r2SCAN+rVV10 gives initially clean anatase TiO2(001) after adsorption of 0.8 HCl/nm² (surface unit cell of 1.28 nm²) (remark: a rebuilt layer, which a real surface needn't reach; from a provisional projection; the starting surface has a lower form) a mean ICOHP per H-O bond, added H with 1 O neighbors of -9.24 eV and an average H–O ICOBI of added H atoms coordinated to 1 O of 0.70.
HSE06-D3(BJ) on r2SCAN+rVV10 geometries gives a bilayer of SnSSe (S-Sn-Se from the bottom) on GaSe midway between AbbA BaC and AbbA CbA stacking (stacking sequence read from the bottom up, capital letters denote anions, lattice-matched by strain) (remark: not checked against measurements) a dipole potential step (upper vacuum relative to lower vacuum) of 274.0 mV.
r2SCAN+rVV10 gives the etch step (*Ge)SiH3 + *Ge-H → *Ge + *Ge + SiH4(g) (SiH4 leaving, with a neighbour's H; once the site has reacted with 2 H2) on Si0.5Ge0.5(100)-(2×1), with one H on each dimer atom (at the Si that starts bonded to H at 1.48, H at 1.48, H at 1.49 and Ge at 2.39 Å, whose 2.39 Å bond breaks, 1.22 nm² cell) (remark: may include the relief of strain in an etched pit; one random arrangement of the alloy) a Δμ per cell along the outward normal (final minus initial surface, any gaseous product removed) of -0.02 e Å.
TASK predicts that a single Si vacancy in the near-interface region of Si3N4 on (001)-oriented Si (Si side of interface 1, 3.8 Å in, site bound to 4 Si) (remark: one site in one model; one charge is only metastable; includes a wider rearrangement of the stack; the same calculation in HSE06 missed its lab check) has a (+2/+1) charge transition level above the Si VBM of -0.19 eV.
RPBE gives Co at the coincidence interface of Ir(111) with N-terminated wurtzite AlN(000-1) (one solute atom per 0.77 nm², matched at 4:3 surface cells, rotated by 30°, AlN strained by 1% and 1%) (remark: the same calculation in r2SCAN missed its lab check; an idealized interface, with no sites tried inside the AlN; the fracture surfaces are metastable) a Rice-Wang change in work of separation per solute atom, solute on the Ir fracture surface (negative if embrittling) of -1.43 eV.
r2SCAN+rVV10 predicts that HfN(100) + 29.4 F/nm² (adsorbed on the bare surface) (surface unit cell of 0.81 nm²) (remark: a rebuilt layer, which a real surface needn't reach; from a provisional projection; the slab may be too thin) has a mean ICOHP per F-Hf bond, added F with 2 Hf neighbors of -4.08 eV and an average F–Hf ICOBI of added F atoms coordinated to 2 Hf of 0.41.
ωB97M-V/SMD//B3LYP-D4 predicts that aqueous-phase rupture of the Si–O linkage by the HF2⁻ ion in a silylated oxide or low-permittivity film modeled as the cluster Si(CH2CH2CF3)(CH3)2-OSiH3 (1 M etchant, 3 more waters treated explicitly, direct channel with no intermediate adduct, distinct from the lowest-lying path found) (remark: this method missed its lab check) has a Gibbs free energy of activation ΔG‡ at 25 °C for the greatest climb from the reactants or any previously reached minimum of 88.9 kJ/mol.
DFT (PBEsol) predicts that a-Ta48N12O40 (melt-quench model) (remark: not fully relaxed; a learned potential made the glass) has a typical distance from each N atom to its closest N neighbor of 2.97 Å, a typical N–O distance (closest O to each N) of 2.62 Å, a typical N–Ta distance (closest Ta to each N) of 2.02 Å, a typical distance from each O atom to its closest O neighbor of 2.55 Å, a typical O–Ta distance (closest Ta to each O) of 1.99 Å and a typical distance from each Ta atom to its closest Ta neighbor of 2.81 Å.
r2SCAN with semicore states gives an O atom (bonded to 1 In and 2 Ga at 1.83 to 2.18 Å) (the lower in coupling of 2 such) in a-In-Ga-O (cation ratio In:Ga = 1:5) (non-defective cell, melt-quench realization 6) (remark: such values missed their lab check; a learned potential made the glass) a C_Q (e²qQ/h) of ¹⁷O of 5.16 MHz.
DD-PBE0 on HSE06 geometries predicts that S replacing O in ordered Hf0.5Zr0.5O2 [Pc] (polar orthorhombic phase, Hf and Zr in alternate (001) planes, charge -1, spin 1/2, on the O site with 1 Hf and 2 Zr at a mean 2.11 Å, about C1 symmetry, nucleus: Zr with 7 O at 2.01 to 2.34 Å, 3.83 Å from the atom with the most spin) has a spin density integrated over the atom's Voronoi cell of 0.024 electrons.
hybrid DFT (HSE06) predicts that Bi replacing Sn in rutile SnO2 (μ_tot(q = 0) = 1 μB, μ_tot(q = -1) = 0 μB) (remark: such values missed their lab check) has a PL FWHM (0 K, hole capture, initial charge -1) of 0.51 eV.
r2SCAN+rVV10 gives the band of the antisymmetric N-C stretch of CH3 bonded to N (mixed with the rock of CH3 bonded to N; the lower in wavenumber of 2 such; one mode per cell) at the reacting site after the step SiMe2(NMe2)2 → SiMe2(NMe2)* + NMe2* on (-111)-oriented monoclinic HfO2 with a bare surface (1.3 nm² supercell) (remark: such values missed their lab check in r2SCAN+rVV10; the product may have lower forms) a vibrational frequency in the harmonic approximation of 1049 1/cm and a harmonic frequency with H replaced by D of 827 1/cm.
hybrid DFT (HSE06) gives the Pd interstitial in cubic CaF2 (remark: a lower state may be missing; a further charge may be stable; this method missed its lab check) a lowest stable net charge of -2 e.
DFT (PBEsol) gives the band of the antisymmetric C-H stretch of CH3 bonded to N (the lower in wavenumber of 2 such; 5 modes per cell) at the reacting site after the step La-O-H* + Hf(NMe2)4 → La-O-Hf(NMe2)3* + HNMe2 (earlier: LaCp3 binds at O-H and loses Cp as CpH, then H2O replaces the grafted group's Cp with OH, releasing CpH (twice)) on α-cristobalite SiO2(101) with 4.9 single silanols per nm² (1.6 nm² cell) (remark: not checked against measurements; another conformer than in r2SCAN+rVV10; other bonds also changed, which the equation doesn't show; the product may have lower forms; rough, from few k-points) an IR intensity per cell summed over both in-plane directions of 200 km/mol.
RPBE gives an individual nickel atom adsorbed on the (0001) surface of cobalt under an equibiaxial compressive strain of 1.5% (remark: not checked against measurements) a lowest hopping diffusion barrier of 0.131 eV.
r2SCAN on HSE06 geometries gives Y replacing Al adjacent to Zn replacing Al in corundum (Al2O3) (charge 0, spin 1/2, about C1 symmetry, nucleus: O with 4 Al at 1.86 to 2.00 Å, 2.48 Å from the atom with the most spin) a spin density integrated over the atom's Voronoi cell of 0.094 electrons.